Computed values

Calculations on an O atom (bonded to 1 In and 2 Ga; 2.63 Å from the defect) at an O vacancy holding two H (charge 0; as two H on metals; the missing O was bonded to 2 In and 1 Ga; nearest metals Ga at 1.9 Å, In at 2.0 Å, In at 2.5 Å, Zn at 3.1 Å and Ga at 3.4 Å) in a-InGaZnO4 (cooling rate 3 K/ps) with LAK on r²SCAN geometries (remark: such values missed their lab check; a learned potential made the glass) yield an electric quadrupole coupling constant C_Q of the O-17 nucleus of 5.07 MHz.